First-principles data

Sc3AlTiGe3O14 in R-3m, nonmagnetic calculation
functional: r2SCAN
calculated least direct gap: 2.15 eV

alpha-LiMgP
functional: HSE06
calculated least direct gap: 3.32 eV
density: 1.93 g/cm³
energy above competing phases: -87 meV/atom